Compound & Case & Functional & Remark & Jump distance [Å] & net displacement of the most displaced host atom in the barrier-crossing event [Å] & Saddle-point energy of that single hop relative to its higher-energy endpoint (lower-precision settings) [eV] & Hopping barrier for that one jump from its deeper minimum, using coarser settings [eV] \\
\hline
phosphosilicate glass (PSG) with P:Si = 1:8 (Si$_{32}$P$_{4}$O$_{74}$ model) & one Kr atom, single-cell bottleneck in a ring containing 9 silicon and 9 oxygen atoms, center-to-nearest-atom distance 1.37 Å in the pristine glass, closest approach 2.73 Å between Kr and O & r2SCAN+rVV10 & the glass is a bond-switching model & 3.6 & 1.8 & 0.32 & 0.96 \\
silicon oxycarbide (amorphous, 9 at% C, 0 at% H, model formula Si$_{42}$C$_{10}$O$_{64}$) & one H2O molecule, single-cell bottleneck in a ring containing 9 silicon and 9 oxygen atoms, center-to-nearest-atom distance 2.36 Å in the pristine glass, closest approach 1.71 Å between H and O & r2SCAN+rVV10 & the glass is a bond-switching model; for the intact gas, which may also react with the glass & 3.7 & 0.3 & 0.42 & 0.60 \\
amorphous SiO2 & one NO molecule, at one cell's bottleneck, in a ring of 9 Si and 9 O atoms, centred 2.25 Å from the nearest atom of the undisturbed glass, closest contact O to O 2.51 Å & r2SCAN+rVV10 & a learned potential made the glass; the search can miss sites where the gas takes an electron or reacts & 6.1 & 0.3 & 0.79 & 0.99 \\
Si$_{32}$C$_{16}$O$_{48}$H$_{32}$ supercell representing OSG (SiCOH) with one CH$_{2}$ bridge per three oxygen bridges & one HF molecule, in the ring of 9 Si, 1 C and 8 O forming one cell's limiting constriction, whose centre lies 2.17 Å from the nearest atom of the undistorted network, shortest contact 1.57 Å for H···O & r2SCAN+rVV10 & the glass is a bond-switching model & 4.1 & 0.1 & 0.47 & 0.47 \\
organosilicate glass (SiCOH) with two methyl groups to three Si (modelled as Si27C18O45H54) & one Xe atom, at one cell's bottleneck, centred 1.86 Å from the nearest atom of the undisturbed glass, closest contact Xe to H 3.00 Å & r2SCAN+rVV10 & the glass is a bond-switching model; one of the path's saddles is unconfirmed, so the barrier may be too low; a lower path may be missing & 6.9 & 2.9 & 0.65 & 0.70 \\
Si$_{30}$C$_{10}$O$_{55}$H$_{30}$ supercell representing OSG (SiCOH) with 1 terminal methyl per 3 Si & one CO molecule, one amorphous cell, at the diffusion path's bottleneck, nearest atom 0.71 Å from its center in the gas-free matrix, minimum penetrant–matrix distance C–H 2.41 Å & r2SCAN+rVV10 & the glass is a bond-switching model; the gas only turns or shifts at the saddle; a lower path may be missing & 0.7 & 0.8 & 0.08 & 0.09 \\
fluorosilicate glass (SiOF) with 7% F (modelled as Si36F8O68) & one H2 molecule, at one cell's bottleneck, in a ring of 8 Si and 8 O atoms, centred 1.83 Å from the nearest atom of the undisturbed glass, closest contact H to F 2.09 Å & r2SCAN+rVV10 & the glass is a bond-switching model & 5.9 & 0.5 & 0.15 & 0.49 \\